Crystal; Symmetry; Functional; one-dimensional r.m.s. amplitude of vibration of zinc atoms at 0 K [Å]; one-dimensional r.m.s. amplitude of vibration of beryllium atoms at 0 K [Å]; one-dimensional r.m.s. amplitude of vibration of selenium atoms at 0 K [Å]
orthorhombic BeZnSe2; Pmn2_1; r²SCAN; 0.047; 0.069; 0.040